Calculated properties

When the Ni(NO) adsorbate on the Ni/Si-terminated NiSi(111) facet is calculated with rev-vdW-DF2 (remark: this method missed its lab check; some starts fell apart, so it may be short-lived), the E_f (vs. Ni(s), NH₃(g), H₂O(g), H₂(g)) is 1.60 eV.

When the band of the bend of OH bonded to two Al (the 4th highest in wavenumber of 4 such; one mode per cell) at the reacting site before the step O-H* + SiMe3Cl → O-SiMe3* + HCl on hydroxyl-covered (0001) face of alpha-Al₂O₃ with 15.3 bridged OH groups/nm² (lateral cell size 1.4 nm²) is calculated with rev-vdW-DF2 (remark: not checked against measurements; less sure, as it couples to atoms that were held), the infrared band strength per cell for out-of-plane polarisation is 4.3 km/mol.

When Al₃Sc (L12, Cu3Au structure type), Σ5 (210)[001] symmetric tilt GB, Co on Sc site (solute coverage of one atom per 1.12 nm²) is calculated with PBEsol (remark: not checked against measurements; the solute relaxes over 1 Å off that site), the minimum segregation energy over all sites, relative to a substitutional site in bulk Al₃Sc (negative if bound) is -1.03 eV.

We ran r²SCAN+rVV10 on the reaction P-O + H2O → P-OH + H-O of one molecule with one P-O bond in borophosphosilicate glass with a 3:2:14 molar ratio of boron to phosphorus to silicon (model composition Si₂₈B₆P₄O₇₅) (one site chosen for a low-lying TS, bond length 1.58 Å, attacked P neighbors: 4 O, leaving O neighbors: 1 P + 1 Si, P–O–Si angle: 131°) (remark: the glass is a bond-switching model; other bonds change too; the highest of 3 saddles; the H passes by way of another atom; rough, as the saddle's unstable mode wasn't resolved; a higher saddle may lie on the way) and found that its ZPE correction to the TS energy (relative to the gas-phase molecule and the empty glass) is 0.09 eV.

When Si₃N₄ (P6₃/m, no. 176) (β-Si₃N₄ prototype, balanced biaxial tensile strain in (112̄0), Poisson relaxation allowed along the normal) is calculated with r2SCAN, the stiffness of the softest long-wavelength acoustic mode at 12% biaxial strain is 68.2 GPa and the stiffness of the softest long-wavelength acoustic mode at 16% biaxial strain is 35.2 GPa.

We ran PBEsol on interstitial magnesium diffusion in 4H-SiC (path: the lowest for long-range travel within one plane, charge +2) (remark: not checked against measurements) and found that its migration energy is 2.38 eV, its pressure derivative of the migration barrier, dE_m/dP is 4.0 Å^3, its biaxial strain sensitivity of the activation energy for migration, (001) plane, tension positive is 86 meV/%, its minimum strain derivative of the migration barrier over orientations, uniaxial stress along [100] (tensile strain positive) is 19 meV/% and its max. dE_m/dε over orientations (uniaxial stress ∥ [100], tensile ε > 0) is 60 meV/%.

When *SiHCH₃ → *CH₃ + *SiH on the Si-terminated (101̄2) facet of TaSi₂ is calculated with RPBE//rev-vdW-DF2 (remark: not checked against measurements; the surface itself rearranges), the reaction energy with each species adsorbed separately is 0.17 eV.

We ran PBE0-D3(BJ)//ωB97X-D3(BJ) on the NH₂⁻ + RuCl fragmentation channel in DEA to gaseous RuCl(NH₂) (remark: not checked against measurements) and found that its thermochemical reaction threshold ΔE(0 K) is 2.52 eV.

When the mean line of the regular Hf atoms inside the amorphous HfO2 in a stack of HfO₂ on the In-terminated (001) face of InAs is calculated with PBEsol on HSE06 geometries (remark: one small model of the interface; the frozen core made Hf's shifts 21% too large in test molecules), the standard deviation of per-atom Hf 4f shifts in the initial-state approximation is 0.32 eV.

When the etch step (*O)3SiF + CF3(g) → (*O)2SiF• + *OCF3 (CF3• breaking the Si-O back bond, from the O side) on (101) surface of α-cristobalite SiO₂ with 4.9 F/nm² (lateral cell area of 1.63 nm²) is calculated with ωB97M-V//r²SCAN+rVV10 with a CCSD(T) cluster correction (remark: not checked against measurements; other bonds change too), the reaction energy referenced to the separated reactants is 0.62 eV.

When the SiH₃⁻ + SiF₃ fragmentation channel in DEA to gaseous Si(SiH₃)F₃ is calculated with PBE0-D3(BJ)//ωB97X-D3(BJ) (remark: not checked against measurements), the thermochemical reaction threshold ΔE(0 K) is 2.11 eV.

When an intact N₂ molecule in the interstitial space of amorphous In–Ga–Zn oxide (In/Ga/Zn = 2/1/3) (adjacent to a void, where the 0 charge state is an intact N₂ molecule with one N coordinated to no cation and the other to Zn at 2.48 Å, EF at the conduction band edge, with respect to gaseous N₂) is calculated with HSE06 (relaxed in HSE06) (remark: a learned potential made the glass; not checked against measurements; without dispersion; one site in one model), the formation energy at charge 0 is 2.20 eV.